First-principles data

Calculations on Si on Ga's site in Ga3AlO6 (R-3) (site 6c at 0 0 0.07) with HSE06 yield a transition level above valence band (+1/0) of 5.27 eV and a transition level below conduction band (+1/0) of 0.02 eV. Calculations on substitutional nitrogen on the tellurium site in stannite-type SnHgCu2Te4 with HSE06 yield a transition level above valence band (0/-1) of 0.02 eV and a transition level below conduction band (0/-1) of 0.36 eV. With r²SCAN with HSE06 band edges, we obtain for N on O's site in ThOSe (P4/nmm) a transition level above valence band (0/-1) of 0.01 eV and a transition level below conduction band (0/-1) of 1.60 eV. Calculations on substitutional antimony on the tellurium site in h-gallium(II) telluride with HSE06 yield a transition level above valence band (0/-1) of 0.04 eV and a transition level below conduction band (0/-1) of 0.86 eV.